{"compound": "α-cristobalite SiO2(101) surface with 4.9 single silanol groups/nm²", "system": "reaction O-Zr(C5H5)(NMe2)2* + NH3 → O-Zr(NH2)(NMe2)2* + CpH (co-reactant's ligand exchange; following O-H* + ZrCp(NMe2)3 → O-Zr(C5H5)(NMe2)2* + HNMe2; the grafted Zr is bonded to one O of the surface), 1.63 nm² supercell", "method": "HSE06-D3(BJ)//r2SCAN+rVV10 with a ωB97M-V cluster correction", "remark": "r2SCAN+rVV10 missed its lab check on barriers; a barrierless path may exist; a higher saddle may lie on the way", "ΔE‡ relative to the adsorbed reactants [eV]": 1.84, "energy of the transition state with respect to the infinitely separated reactants [eV]": 1.18, "reverse barrier from the adsorbed products [eV]": 0.66, "effective barrier with desorption included (largest climb from any state to a later one along the reaction path) [eV]": 1.84}